Density: theory against experiment

violarite (FeNi2S4) (Fd-3m): calculated: PBEsol 5.07 g/cm³ | experiment: 4.75 g/cm³ (violarite, calculated from X-ray cell); 4.725 g/cm³ (violarite, spinel type, 298 K, X-ray diffraction)
β-MoB2: calculated: r²SCAN 7.14 g/cm³; PBE 7.095 g/cm³; r2SCAN+rVV10 7.16 g/cm³; PBEsol 7.226 g/cm³ | experiment: 7.12 g/cm³ (rhomb)
alpha-Cd3P2 (P42/nmc): calculated: r²SCAN 5.56 g/cm³; PBEsol 5.704 g/cm³; r2SCAN+rVV10 5.65 g/cm³ | experiment: 5.6 g/cm³ (300 K, X-ray)
CsS3 (P-1): calculated: HSE06 2.86 g/cm³; PBEsol 3.159 g/cm³; r²SCAN 2.98 g/cm³; r2SCAN+rVV10 3.15 g/cm³; PBE 2.76 g/cm³ | experiment: 3.076 g/cm³ (triclinic)
γ-Zr(H2PO4)(PO4)·2H2O: calculated: r2SCAN+rVV10 2.48 g/cm³ | experiment: 2.43 g/cm³ (γ)
CoCO3 (R-3c): calculated: PBEsol 4.383 g/cm³; r²SCAN 4.27 g/cm³; r2SCAN+U 4.22 g/cm³; r2SCAN+rVV10 4.32 g/cm³; r2SCAN+U+rVV10 4.27 g/cm³; PBE 4.138 g/cm³ | experiment: 4.13 g/cm³ (288 to 298 K)
CoPtF6 (R-3): calculated: PBEsol 6.241 g/cm³; PBE 5.79 g/cm³; r2SCAN+U 6.19 g/cm³; r²SCAN 6.23 g/cm³; HSE06 5.86 g/cm³ | experiment: 6.09 g/cm³ (LiSbF6 type, powder)
MgIn2Te4 (I-42m): calculated: HSE06 5.05 g/cm³; r²SCAN 5.035 g/cm³; rev-vdW-DF2 5.12 g/cm³; r2SCAN+rVV10 5.17 g/cm³ | experiment: 5.39 g/cm³ (β-Cu2HgI4 type)
fluorite-type TiH2: calculated: PBEsol 3.954 g/cm³; r²SCAN 3.877 g/cm³; PBE 3.831 g/cm³ | experiment: 3.752 g/cm³ (fcc)
Ca[B(OH)4]2 (P-1): calculated: r2SCAN+rVV10 2.31 g/cm³ | experiment: 2.14 g/cm³ (frolovite, measured specific gravity)
Cs3MnBr5 (I4/mcm): calculated: r2SCAN+U 3.89 g/cm³; r2SCAN+U+rVV10 4.1 g/cm³; r²SCAN 3.902 g/cm³; PBE 3.7 g/cm³; r2SCAN+rVV10 4.1 g/cm³ | experiment: 3.95 g/cm³ (Cs3CoCl5 type, X-ray density, X-ray powder diffraction)
Na2USiO6 (I41/acd): calculated: r²SCAN 4.87 g/cm³ | experiment: 4.85 g/cm³ (single crystal)